compound; symmetry; method; remark; top zone-centre optical mode [1/cm]
CdBeSeTe; P3m1; DFT-PBEsol; without LO-TO splitting; 460